Computed values

At the DFT-HSE06 level, Li2BaSiO4 (space group P63cm) shows a theoretical bandgap of 6.3 eV. According to DFT-HSE06, monoclinic BaZnMnF₇ (space group No. 14) has a theoretical bandgap of 3.6 eV. According to DFT-r2SCAN, monoclinic BaCu₂Zn₂ (space group No. 15) has a theoretical bandgap of 0.0 eV. According to DFT-r2SCAN, Ta3NbRu (space group C2/m) has a theoretical bandgap of 0.0 eV.